Computed values

Si5C3Ge2 (I-4m2), -1.6% biaxial strain in the (001) plane; DFT-HSE06; density of states within about 0.2 eV of the Fermi level 0.141 states/eV per atom; mean in-plane stress, positive in tension -2.642 GPa
B33 NiTi (Cmcm), -1% biaxial strain in the (001) plane; DFT-r2SCAN; longest distance from Ni to its first shell of neighbours 2.869 Å; strain normal to the (001) plane 1.122 %